AlCl₂(ads) on Ni(111) by r2SCAN+rVV10//rev-vdW-DF2 (remark: the same calculation in rev-vdW-DF2 missed its lab check; some starts fell apart, so it may be short-lived) => formation energy (against Al(s), HCl(g) and H2(g)) -3.91 eV
reaction Ru(Me-amd)2(CO)2(g) + 4 O2(g) → Ru(s) + 4 CO2(g) + 4 HCN(g) + 2 CO(g) + 7 H2(g), Me-amd: N,N'-dimethylacetamidinate by ωB97M(2) with measured sublimation enthalpies (remark: the same calculation in ωB97M-V missed its lab check) => reaction enthalpy at 298 K -9.57 eV
reaction Mo(N(CH3)2)4(g) + 4 HI(g) → Mo(s) + 2 CH3NCH2(g) + 4 CH3I(g) + 2 NH3(g) by optB88-vdW//rev-vdW-DF2 (remark: this method missed its lab check, putting depositions too far uphill) => electronic reaction energy -0.21 eV, reaction free energy with each gas at 1 bar (200 °C) -2.50 eV, reaction free energy with each gas at 1 bar (300 °C) -3.00 eV, reaction free energy with each gas at 1 bar (400 °C) -3.49 eV
bare a-InGaZnO₄, surface Zn atom (bonded to 3 O; 3.0 Å below the surface's top heavy atom) by PBEsol ΔSCF on r2SCAN+rVV10 geometries (remark: its lab check passed, but had no case like this; one small patch, and a learned potential made the glass; its calibration, in a metal, may not carry over) => core-level Zn 2p3/2 binding energy (from the vacuum level, calibrated to one measured line) 1027.36 eV
gaseous OsO, name: osmium monoxide by r2SCAN-D4//ωB97X-D3(BJ) (remark: not checked against measurements) => anion vertical detachment energy 2.05 eV
quartz (silicon(IV) oxide) in P3₂21, Fe replacing Si, charge -1, spin 5/2, about C2 symmetry, nucleus: Si with 4 O at 1.58 to 1.63 Å, 3.15 Å from the atom with the most spin, mean of 2 alike by DD-PBE0 on HSE06 geometries (remark: the isotropic part lacks core polarization) => isotropic ²⁹Si hyperfine coupling a -4.87 MHz, axial ²⁹Si hyperfine coupling b (A∥ = a + 2b) -0.69 MHz
gallium monoarsenide, Mo replacing Ga, charge +1, 2 unpaired electrons, no free-carrier scattering by HSE06 (partly with r2SCAN force constants) + T-matrix and Boltzmann transport (remark: the same calculation in r2SCAN missed its lab check on dopants that give free carriers; the defect's scattering is probably a little low; leaves out scattering by the defect's spin or reorientation; from a small supercell, whose images affect the defect strongly) => threshold defect concentration (lowering the lattice thermal conductivity at 300 K by 10%) 2.4e+19 cm⁻³, threshold defect concentration (lowering the lattice thermal conductivity at 300 K by 50%) 3.6e+20 cm⁻³
amorphous GaZnO_x (Ga/Zn = 5/1), Ga atom (with a share of the trapped electrons; neighbours O at 1.91, 1.96 and 1.99 Å; nearest metal Ga at 2.80 Å; 1.75 Å from the defect) at an O vacancy (charge 0; the missing O was bonded to 2 Ga and 2 Zn; nearest metals Ga at 1.5 Å, Ga at 1.7 Å, Zn at 2.5 Å, Zn at 2.6 Å and Ga at 3.3 Å) by HSE06 ΔSCF on r2SCAN geometries (remark: not checked against measurements; a learned potential made the glass) => core-level Ga 2p binding-energy shift (relative to its element's mean in the defect-free film) 0.06 eV
3C-SiC in F-43m, Ti on Si's site, neutral, 1e20 defects/cm³ by PBEsol (partly with r2SCAN force constants) + T-matrix and Boltzmann transport (remark: the same calculation in r2SCAN missed its lab check; may not be converged in the phonon mesh; from a small supercell, whose images affect the defect strongly) => reduction of the lattice thermal conductivity at 300 K 46 %, added thermal resistivity at 300 K 1.8 m K/kW
clean Cu(111) surface, reaction [C6H4S]H* + RuO4 → [C6H4S]ORuO2(OH)* at a full inhibitor layer of benzenethiol (bound by PhSH → C6H5S* + ½ H2; 5.4 per nm²), 1.48 nm² cell, gas at 10 Pa by transition-state theory on rev-vdW-DF2//r2SCAN+rVV10 (remark: not checked against measurements; with estimated vibrations) => log10 of the reverse rate constant in s⁻¹ (250 °C) -1.6, log10 of the reaction probability per collision (250 °C) -5.4
the Cu adatom on Al-terminated θ-CuAl2(110), top atoms shifted to the lowest form found in the cut's own cell by r2SCAN (remark: not checked against measurements) => Vineyard attempt frequency (along [1-11]) 7.3 THz, magnitude of the saddle's imaginary frequency (along [1-11]) 2.4 THz
gas-phase ion-pair dissociation e⁻ + ZrS₂ → ZrS⁺ + S⁻ + e⁻ by PBE0-D3(BJ)//ωB97X-D3(BJ) (remark: not checked against measurements) => thermochemical threshold energy at 0 K 9.89 eV
Cl-terminated Si(001)-(2×1) under +3.0% biaxial strain, reaction H2(g) + Cl* → H* + HCl(g) (exchange with a surface group; the two bonds swap partners) at a surface Si atom, 2.51 nm² cell by HSE06-D3(BJ)//r2SCAN+rVV10 (remark: not checked against measurements) => adsorption energy before reaction (negative if bound) -0.05 eV, reaction energy (from the separated reactants to the separated products) 0.76 eV, reaction energy (from the separated reactants to the adsorbed products, before desorption) 0.59 eV, desorption energy of the gaseous product 0.17 eV
clean AlN (10-10), reaction SiH4(g) → SiH3* + H* (dissociative adsorption; SiH3 goes to the Al atom and H to the N atom) at two top atoms that surface each other across a trough (bare Al and bare N), 1.23 nm² cell by r2SCAN+rVV10 => Bader charge of the reacting Al atom at the transition state 2.42 e, Bader charge of the reacting N atom at the transition state -2.27 e, Bader charge of the reacting Si atom at the transition state 2.11 e, Bader charge of the reacting H atom at the transition state -0.24 e
a single Cu adatom on bare TiN(111), ending in Ti by r2SCAN+rVV10 (remark: this method missed its lab check on barriers; the program warned about an electronic state; the slab's magnetism may be an artefact) => hopping diffusion barrier in the easiest direction 0.109 eV
loss of one O atom from adsorbed CH₂CO to the Rh(111) surface, leaving CH₂C* and O* by rev-vdW-DF2 => C-O distance in the transition state (breaking bond) 1.86 Å, magnitude of the transition state's imaginary frequency (rigid slab) 487 cm-1, net Bader charge on the adsorbate in the transition state -0.76 e, zero-point correction to the forward barrier -0.06 eV